Calculated properties

With AM05, we obtain for NaLiNb2O6 (R3, #146) an average volume per atom of 11 Å^3/atom.
With PBEsol, we obtain for a Ta_Hf center (site 2 of 3) in Hf5TiN6 (P-3m1, #164) (1 in 20) (remark: doubtful: it includes the strain energy of another functional's geometry) a substitution energy of 1.7 eV.
Calculations on the (100) facet of SnSi2Ge3 (I-4m2, #119) (8.1 Å film, hydrogen-capped) with PET-OMAD-S (machine-learned potential) yield a surface energy referenced to the bulk and molecular H2 of 0.257 J/m².
Calculations on a neutral Mo vacancy (site 1 of 2) in VMo3N4 (P-3m1) (32-atom cell) with rSCAN yield a density of states within about 0.4 eV of the Fermi energy of 0.431 states/eV per atom.
With rev-vdW-DF2, we obtain for a sheet of ZrSSe (P3m1) (1 layer) a direction-averaged hole mass mh (harmonic mean) of 0.201 m_e.
With PBE+D3(BJ), we obtain for BiCl4 (Cmmm, #65) an average volume per atom of 29 Å^3/atom.
Calculations on CsPbF3 (Amm2, #38) with PET-MAD-S 1.6 (machine-learned potential) yield a ΔHf of -2.7 eV/atom.
With PBE+D2, we obtain for a sheet of SnGePCl (Pmn21) (2 layers) an E_vac − E_CBM of 4.6 eV.
Calculations on Al substituting for Si in TiSiO4 (F-43m) (25% Al) with r2SCAN yield a calculated largest spacing between adjacent energy levels near the Fermi level of 4.498 eV and a calculated ε(lowest unoccupied) − ε(highest occupied) of 0.000 eV.
With LAK, we obtain for AlPb5S2Se2Te2 (Cm, #8) (close pair) (remark: doubtful: it includes the strain energy of another functional's geometry) a pairwise interaction energy ΔE_int (positive = repulsive) of -0.418 eV.
With PBE, we obtain for the (110) facet of zinc-blende GaSb (F-43m, #216) (13.2 Å film) a surface energy σ of 0.5 J/m².
Calculations on a neutral H interstitial in GeSi5N8 (I-4) (28-atom cell, from the pure elements) with WC (remark: doubtful: it includes the strain energy of another functional's geometry) yield an E_form of 2.4 eV.